- Ba1 Ir1 O2 [Cmcm, orthorhombic], (010) plane strained biaxially by +2%: r²SCAN electronic DOS in a window of about ±0.2 eV centered on the Fermi energy 0.424 states/eV per atom, E_strained − E_unstrained 7.115 meV per atom, mean in-plane stress σ_∥ (positive = tensile) 3.128 GPa
- Ni1 Pd2 Ta1 [I4/mmm, tetragonal]: HSE06 (remark: without LO-TO splitting) highest optical phonon frequency at Γ 245 cm-1
- Fe7 Ni2 [P-31m, trigonal]: HISS magnetic moment per atom 2.57 μB/atom
- CdMnGe [P4/nmm]: HSEsol electronic DOS in a window of about ±0.4 eV centered on the Fermi energy 0.252 states/eV per atom, maximum local spin moment 4.236 μ_B
- Hf1 Ni1 Si2 V2 [R-3m, rhombohedral]: PBEsol cell volume per atom 16.1 A^3/atom
- C1 N3 Si4 [Cmmm, orthorhombic]: HSE06 (remark: doubtful: it includes the strain energy of another functional's geometry) ΔE_f 0.45 eV per atom
- In1 S2 Sc1 [P63/mmc, hexagonal]: PBEsol cell volume per atom 21.4 A^3/atom
- Hg1 K2 Se2 [C2/m, monoclinic]: PET-OMat-S (machine-learned potential) (remark: without LO-TO splitting) highest optical phonon frequency at Γ 247 cm-1
- C1 N1 Nb2 W2 [P3m1, trigonal]: r²SCAN cell volume per atom 13.1 A^3/atom
- Ge1 P2 Zr6 [P-62m, hexagonal]: SevenNet-0 (machine-learned potential) Voigt–Reuss–Hill shear modulus 43.60 GPa, modulus of elasticity (Hill average) 117.9 GPa, C11 186.4 GPa, C12 112.1 GPa, C13 103.9 GPa, C33 182.1 GPa
- Hf1 Mg3 Rh8 [P3m1, trigonal]: r²SCAN electronic DOS in a window of about ±0.4 eV centered on the Fermi energy 0.674 states/eV per atom
- In4MnPd5 [P4/mmm], on the lattice of Mg4MnPd5: MS-B86bl computed bandgap 0.00 eV